First-principles data

compound, symmetry, system, theory, remark, N(E) within ~0.2 eV of EF [states/eV per atom]
hexagonal HfCuZn, P6̄m2, "(112̄0) surface plane, 8.6 Å thin film", r2SCAN, -, 0.927
Ir2InGa, P4/mmm, "(110) surface, 6.3 Å film", HSE12s+SOC, -, 0.540
La8AgCu2, C2/m, "(110) surface, 9.9 Å film", HSE06, -, 0.930
NbV4Pt5, P4/mmm, -, HSE06, -, 0.452
monoclinic ZrGa₂Al₃, C2/c, "(001) surface plane, 15.6 Å thin film", HSE06, -, 0.225
orthorhombic AgZn₄, Immm, "(110) surface plane, 9.2 Å thin film", WC, -, 0.291
monoclinic PtPd₅, C2/m, "(100) surface plane, 6.7 Å thin film", LDA, -, 2.482
cubic MgPd₂Cu, Fm3̄m, "(110) surface plane, 10.7 Å thin film", LDA, doubtful, 0.270